Within hybrid DFT (HSE06), platinum substituting for silicon in 4H-carborundum (P6₃mc, no. 186) (4H polytype, charge -1, spin 3/2, on the hexagonal site of Si, about C3v symmetry, nucleus: C with 4 Si at 1.87 to 1.89 Å, 4.77 Å from the atom with the most spin, mean of 9 alike) is found to have a smallest-magnitude principal component of the carbon-13 HFC tensor of 4.77 MHz, a principal ¹³C hyperfine coupling constant of intermediate magnitude of 4.82 MHz, a ¹³C hyperfine tensor eigenvalue with the largest absolute value of 7.85 MHz and a core spin-polarisation contribution to the ¹³C Fermi contact term of -0.90 MHz.
The fluorine-carbon pair (F_O–C_O) in hafnium zirconate (Pc, no. 7) (polar orthorhombic phase, Hf and Zr in alternate (001) planes, charge -2, spin 1/2, on the O site with 1 Hf and 2 Zr at a mean 2.11 Å and the O site with 2 Hf and 2 Zr at a mean 2.19 Å, about C1 symmetry, nucleus: C with 2 Zr at 2.09 to 2.15 Å and 2 Hf at 2.12 to 2.14 Å, part of the defect, 4.67 Å from the atom with the most spin) was studied in hybrid DFT (HSE06), where its smallest-magnitude principal component of the carbon-13 HFC tensor equals -0.16 MHz, its principal ¹³C hyperfine coupling constant of intermediate magnitude equals 0.21 MHz, its ¹³C hyperfine tensor eigenvalue with the largest absolute value equals -0.25 MHz and its core spin-polarisation contribution to the ¹³C Fermi contact term equals 0.03 MHz.
The sulfur-nitrogen pair (S_C–N_C) in carbon (Fd3̄m, no. 227) (charge +2, spin 1/2, about C3v symmetry, nucleus: C with 4 C at 1.53 to 1.55 Å, 3.17 Å from the atom with the most spin, mean of 6 alike) was studied in hybrid DFT (HSE06), where its smallest-magnitude principal component of the carbon-13 HFC tensor equals 5.85 MHz, its principal ¹³C hyperfine coupling constant of intermediate magnitude equals 6.00 MHz, its ¹³C hyperfine tensor eigenvalue with the largest absolute value equals 8.44 MHz and its core spin-polarisation contribution to the ¹³C Fermi contact term equals -0.30 MHz.
Within hybrid DFT (HSE06), the calcium-carbon pair (Ca_Al–C_Al) in α-aluminum(III) oxide (charge +1, spin 1/2, about C1 symmetry, nucleus: C with 3 O at 1.28 to 1.30 Å, part of the defect, 2.71 Å from the atom with the most spin) (remark: a lower, rearranged state exists) is found to have a smallest-magnitude principal component of the carbon-13 HFC tensor of -0.53 MHz, a principal ¹³C hyperfine coupling constant of intermediate magnitude of -0.81 MHz, a ¹³C hyperfine tensor eigenvalue with the largest absolute value of 1.58 MHz and a core spin-polarisation contribution to the ¹³C Fermi contact term of -0.03 MHz.